| crystal | symmetry | case | method | remark | wavenumber of the lowest-lying optical phonon at the Brillouin zone centre (negative if imaginary) [cm-1] |
|---|---|---|---|---|---|
| BaAuO₂ | P6₃/mmc, hexagonal | +3.38% shear, axes [0001] and [112̄0] | HSE06 | doubtful: the cell isn't fully relaxed | -582.7 |
| V₃S₅Se | P3m1, trigonal | - | r2SCAN+D3(BJ) | - | 28.38 |